Formula  Symmetry  Case  Functional  Remark  Result
GeMg3O4  R-3m  -  SevenNet-0 (machine-learned potential)  -  lowest optical-branch frequency at the BZ center (negative for an imaginary mode) -140.5 cm⁻¹
Bi2WO6  C2/m  -1.5% uniaxial strain along [010]  AK13  doubtful  average electron effective mass 1.22 m0
Pb4SSe2Te  I-4m2  -  WC  doubtful: it includes the strain energy of another functional's geometry  ΔHf -0.45 eV atom⁻¹
monoclinic C4H9Cl2F3O3PTeSb  P2_1/c  -  r2SCAN+D3(BJ)-ATM  without LO-TO splitting  ω_max(Γ) 3173 cm⁻¹